According to PBE0-D3(BJ), gaseous Mn(CO)4 (remark: a ground state's spin is unsure) has a dipole moment of 0.00 D, a HOMO energy of -6.33 eV, a calculated HOMO-LUMO gap of 3.03 eV, a zero-point energy of 87.3 kJ/mol, a standard entropy at 298 K of 402 J/(mol K) and a harmonic wavenumber of the strongest infrared band of 2062 cm-1.
According to r²SCAN, a Ga atom (bonded to 4 O; 3.71 Å from the defect) at interstitial H (charge -1; as H on metal; nearest metals Ga at 1.8 Å, In at 2.0 Å, Ga at 2.8 Å, Ga at 3.0 Å and Ga at 3.2 Å) in amorphous In-Ga-Zn oxide (In:Ga:Zn = 2:3:1) (remark: such values missed their lab check; a learned potential made the glass; usually not the lowest form at this charge) has a quadrupole coupling C_Q of ⁷¹Ga of 13.4 MHz and a field-gradient asymmetry η of 0.74.
According to r2SCAN+rVV10, Sr single atom on freestanding graphene with a V_6 hole (one C6 ring removed) edged by 6 substitutional N atoms (remark: this method missed its lab check) has a binding energy (at its deepest site, against the free atom, positive if bound) of 7.91 eV, an energy relative to bulk Sr (at its deepest site) of -5.93 eV and an energy relative to an adatom on the pristine sheet (at its deepest site) of -6.66 eV.
At the GGA-PBEsol level, the Σ17 (334)[1-10] symmetric tilt grain boundary in fcc Al (remark: not checked against measurements) shows a work of separation of 1.65 J/m².